Calculated properties

Y substituting for Hf at the (011) twin boundary in monoclinic HfO2, most stable site, charge -1, one solute atom per 1.13 nm² / r2SCAN (remark: no finite-size charge correction; the two grains differ in potential) / distance from the Y solute to the nearest O atom: 2.13 Å / Bader charge of the Y solute: 2.26 e / Voronoi volume VV of solute Y: 11.2 Å³